At the DFT (PBEsol) level, the trigonal ordered In₀.₅Ga₀.₅N(112̄0) surface [P3m1] (slab thickness = 6.7 Å) shows a γ_surf of 1.4 J/m^2.
According to optB88-vdW, a neutral Ag vacancy (next to 4 Ag and 8 Au) in Ag3Au5 [I4/mmm] (32-atom cell) has an electronic density of states near the Fermi level (within about 0.4 eV) of 0.261 states/eV per atom.
At the HSE06 hybrid DFT level, the t-tellurium(0001) surface (slab thickness = 21.9 Å) shows a workfunction of 4.9 eV. When Te (P3121) is measured, the work function is 4.7 eV (polycrystal, preferred literature value).
According to EAM (force field), monoclinic PdNi₄ [C2/m] has a mean atomic volume of 12 Å³ per atom.
At the DFT (PBE) level, substitutional nitrogen on the oxygen site (next to 1 Ir and 2 Ti) in orthorhombic TiIrO₄ [Cmmm] (substituted fraction x = 1/16) shows an electronic density of states near the Fermi level (within about 0.4 eV) of 0.387 states/eV per atom.
According to DFT (PBEsol), substitutional fluorine on the oxygen site in tetragonal hafnium(IV) oxide (12.5% F doping, -3% biaxial strain in the (001) plane) has a lattice constant a of 3.446 Å, a c of 5.181 Å, an average nearest-neighbor distance at the 2-coordinate dopant site of 2.267 Å and a relative change in volume per atom of -0.545 %.
At the r2SCAN meta-GGA level, a (001) film of AuSn4 (about 10 Å thick, with Sb for the outermost Sn) shows a workfunction of 4.3 eV.
According to r2SCAN meta-GGA, the tetragonal KAg₂AsO₄(100) surface [I4̄2m] (slab thickness = 14.7 Å) has a γ_surf of 0.4 J/m^2.
According to DFT-LDA, rhombohedral In₂NP [R3m] has an electronic density of states near the Fermi level (within about 0.4 eV) of 0.102 states/eV per atom.
According to HSE06 hybrid DFT, the (112̄0) face of rhombohedral sodium lutetium sulfide (NaLuS₂) [R3̄m] (slab thickness = 7.6 Å) has an ionization potential of 5.7 eV.
According to PBE+D3(BJ), substitutional arsenic on the selenium site (next to 3 Ta) in trigonal TaSnSe₄ [P3̄m1] (with 6.25% arsenic) has an electronic density of states near the Fermi level (within about 0.4 eV) of 0.312 states/eV per atom.
According to DFT (PBE), the rock-salt columbium carbide(110) surface [Fm3̄m] (slab thickness = 7.9 Å) has a workfunction of 3.8 eV. Experimentally, NbC (Fm-3m) has a work function of 4.02 eV (298 K).
According to DFT (PBE), the (11-20) surface of delafossite CuInO2 [R-3m] (6.7 Å film) has a mean distance to the closest neighbouring atom of 1.914 Å, a film thickness t from the outermost nuclear positions of 5.096 Å and a minimum distance between any two atoms of 1.831 Å.
According to PBEsol+D3(BJ), a 2D sheet of monoclinic Sn₂GeSe₆ [C2/m] (2L) has a calculated smallest direct gap of 0.182 eV.
According to optB86b-vdW, monoclinic CuAlI₄ [C2/m] has a calculated energy gap of 0.4 eV.
According to DFT (PBEsol), LaAgF4 [R-3m] has a mean atomic volume of 16 Å³ per atom.